DFT results

Compound	Symmetry	Functional	Remark	Formation energy [eV/atom]
RbCaH₂F	P4/mmm, #123	r²SCAN-L	-	-1.53
Zr₂N₂S	I4/mmm, #139	rSCAN	-	-1.82
Ag2CdGeSeTe3	Cm	HSE06	-	-0.30
Rb₂PbBrI₃	Immm, #71	r2SCAN	-	-1.49
AgAuIn₂Te₄	Fmm2, #42	PBEsol	-	-0.16
ReWS₃Se	P3m1, #156	LDA	-	-0.66
ZnInNO	Pmc2₁, #26	HSE06	-	-0.68
InAl₄Sb₄P	Cm, #8	PET-MAD-S 1.6+D3(BJ) (machine-learned potential)	-	-0.27
Ta₈Ga	I4/mmm, #139	MS0	-	-0.05
Li₂MgCdSb₂	P-4m2, #115	LDA	doubtful: it includes the strain energy of another functional's geometry	-0.48
InAl3P3As	P3m1	PBEsol	-	-0.43
Ni₅Sb	Cmmm, #65	LDA	doubtful: it includes the strain energy of another functional's geometry	-0.11
Ta₂TiGeSi₅	C2, #5	LAK	doubtful: it includes the strain energy of another functional's geometry	-0.34
TaNb₂Mo₃	P4/mmm, #123	TPSS	-	-0.15
BAl₃P₂Sb₂	Cm, #8	BEEF-vdW	-	-0.07
Ba₅SrS₂Se₄	C2/m, #12	r2SCAN	-	-2.40
Sn₃Pb	Pm-3m, #221	LDA	-	0.03
YCu₂Ga₃	P6/mmm, #191	PBEsol	-	-0.43
Ta₂WTi	Fm-3m, #225	PET-OMat-S (machine-learned potential)	-	-0.03
MgMoRu₂	P4/mmm, #123	rSCAN	doubtful: it includes the strain energy of another functional's geometry	-0.07
Eu₄Pt	P2/m, #10	PET-OMat-S (machine-learned potential)	-	-0.46
CaIn₂O₄	P2₁/m, #11	r2SCAN	-	-2.17
BaCaTi₂O₆	R3, #146	RPA@r²SCAN	-	-3.26
HfSnSe₄	P2/m, #10	r²SCAN+D3(BJ)	-	-0.94
Al₂SSe₂	Cm, #8	PBEsol	-	-0.87
K₂CdBr₄	C2/m, #12	PET-OMAD-S (machine-learned potential)	-	-1.46
Li7O2I3	I4/mmm	PBEsol	-	-1.59
Hg2SnPbAs4	I-42m	PBEsol	-	0.08
ZnTl2Se4	I-4	PET-OMAD-S (machine-learned potential)	-	-0.29
In6AlSb7	I-4m2	PBEsol	-	-0.07
BaAu₃Si	I4mm, #107	r²SCAN+D4	doubtful: it includes the strain energy of another functional's geometry	-0.58
Tl₂CdZnF₆	Fm-3m, #225	PBEsol	-	-2.03